Calculated properties

Task: estimate the r²SCAN result for rhombohedral Mg3N2(11-20) (space group R-3c, no. 167) (10.8 Å thick layer).
Answer: calculated Eg 0.9 eV
As measured, bulk Mg3N2 (anti-bixbyite, Ia-3) has a band gap of 2.8 eV.

Task: estimate the r²SCAN result for orthorhombic Sc5As3Se3 (space group Pmm2, no. 25).
Answer: polycrystalline shear modulus in the Voigt-Reuss-Hill approximation 5.78 GPa, VRH-averaged elastic modulus E 16.32 GPa, Hill-averaged Poisson ratio 0.413, polycrystalline longitudinal sound velocity 3.348 km s⁻¹, shear sound speed (polycrystalline) 1.291 km s⁻¹ and Debye temperature from elastic wave velocities 140.4 K

Task: estimate the HSE06 result for tetragonal Cd2SnSiAs4(100) (space group I-4, no. 82) (14.9 Å thick layer).
Answer: surface energy 0.7 J/m²

Task: estimate the PET-MAD-S 1.6 (machine-learned potential) result for monoclinic Cd2Sn2BiSb3 (space group C2, no. 5).
Answer: bulk modulus B0 40 GPa